First-principles data

| formula | space group | case | functional | remark | result |
|---|---|---|---|---|---|
| TaNb<sub>2</sub>W<sub>3</sub> | P4/mmm | - | HSE06 | - | average DOS within approximately ±0.2 eV of the Fermi level 0.626 states/eV per atom |
| SrTl3 | - | (111) film, about 8 Å thick, with Ca for the outermost Sr | r²SCAN | doubtful: the k-mesh, or the interpolation on it, may be too coarse | average DOS within approximately ±0.2 eV of the Fermi level 0.678 states/eV per atom |
| (100) BaZnBiSb surface | I4/mmm | 6.8 Å film | HISS | - | average DOS within approximately ±0.2 eV of the Fermi level 0.377 states/eV per atom |
| MoIr | P4/mmm | (101) surface, 8.9 Å film | HISS+SOC | - | average DOS within approximately ±0.2 eV of the Fermi level 0.568 states/eV per atom |
| (11-20) TaNb<sub>2</sub>VN<sub>4</sub> surface | P-6m2 | 4.3 Å film | HSE06 | - | average DOS within approximately ±0.2 eV of the Fermi level 0.451 states/eV per atom |
| (100) Zr<sub>2</sub>ZnN surface | Cmcm | 4.9 Å film | PBEsol | - | average DOS within approximately ±0.2 eV of the Fermi level 0.907 states/eV per atom |
| Pd<sub>4</sub>Au<sub>5</sub> | - | slab model of the (001) surface, about 12 Å thick ({100} on the underlying cubic axes), with Cu for the outermost Au | r²SCAN | - | average DOS within approximately ±0.2 eV of the Fermi level 0.581 states/eV per atom |
| Mn<sub>2</sub>Ga<sub>2</sub>Si | - | slab model of the (0001) surface, about 10 Å thick (on the ordered crystal's own axes), with Al for the outermost Ga | SOGGA | - | average DOS within approximately ±0.2 eV of the Fermi level 0.595 states/eV per atom; spin polarisation of the electronic states near the Fermi level 28.69 %; maximum local spin moment 2.794 μ_B |
| RhPdZnGa | F-43m | - | HSE06 | - | average DOS within approximately ±0.2 eV of the Fermi level 0.342 states/eV per atom; average electron speed at the Fermi level 6.445 10⁵ m/s |
| (100) Sc<sub>5</sub>HfN<sub>4</sub> surface | C2/m | 6.7 Å film | r²SCAN | - | average DOS within approximately ±0.2 eV of the Fermi level 0.632 states/eV per atom |
| Mg4AgIn5 | - | (110) film, about 9 Å thick, with Cd for the outermost In | HISS | doubtful | average DOS within approximately ±0.2 eV of the Fermi level 0.362 states/eV per atom |
| (10-10) Y<sub>3</sub>Pd<sub>2</sub>Ga<sub>3</sub>Ge surface | P-62m | 19.1 Å film | SCAN+rVV10 | - | average DOS within approximately ±0.2 eV of the Fermi level 0.425 states/eV per atom |
| (100) Ti<sub>6</sub>RhNi<sub>5</sub> surface | C2/m | 19.1 Å film | r²SCAN | - | average DOS within approximately ±0.2 eV of the Fermi level 1.041 states/eV per atom |
| B2 PtAl | Pm-3m | (110) surface, 8.6 Å film | vdW-DF-cx | - | average DOS within approximately ±0.2 eV of the Fermi level 0.394 states/eV per atom |
| (110) B2 ScAu surface | - | 14.2 Å film | PBEsol | - | average DOS within approximately ±0.2 eV of the Fermi level 0.901 states/eV per atom |
| TiRu5Si4 | P4/mmm | (101) surface, 11.5 Å film | GAM | - | average DOS within approximately ±0.2 eV of the Fermi level 0.404 states/eV per atom |
| (100) RuB surface | Immm | 4.3 Å film | PBEsol | - | average DOS within approximately ±0.2 eV of the Fermi level 0.691 states/eV per atom |
| (10-10) IrAl<sub>6</sub>Si<sub>2</sub> surface | P-62m | 11.5 Å film | PBEsol | - | average DOS within approximately ±0.2 eV of the Fermi level 0.304 states/eV per atom |
| TaSn2S4Se2 | Cm | sheet, 2 layers | r2SCAN+D3(BJ) | doubtful: the cells may differ in a second way, such as a distortion that only some of them made, so their differences needn't come from the stated change | average DOS within approximately ±0.2 eV of the Fermi level 0.203 states/eV per atom |
| Zr6NbRh5 | Immm | (001) surface, 6.9 Å film | HISS | - | average DOS within approximately ±0.2 eV of the Fermi level 0.618 states/eV per atom |
| NbWSnS<sub>6</sub> | Cm | ultrathin sheet, 1 layer | r2SCAN+D3(BJ)-ATM | - | average DOS within approximately ±0.2 eV of the Fermi level 0.359 states/eV per atom |
| Ir<sub>2</sub>CoGe<sub>4</sub> | - | slab model of the (110) surface, about 10 Å thick (on the ordered crystal's own axes), with Si for the outermost Ge | LDA | - | average DOS within approximately ±0.2 eV of the Fermi level 0.639 states/eV per atom |
| (110) Cs<sub>2</sub>NaTiBr<sub>6</sub> surface | Fm-3m | 15.4 Å film | LDA | - | average DOS within approximately ±0.2 eV of the Fermi level 0.740 states/eV per atom; spin polarisation of the electronic states near the Fermi level 100 %; maximum local spin moment 1.060 μ_B |
| (110) MoPAs surface | C2/m | 11.8 Å film | PBEsol | - | average DOS within approximately ±0.2 eV of the Fermi level 0.482 states/eV per atom |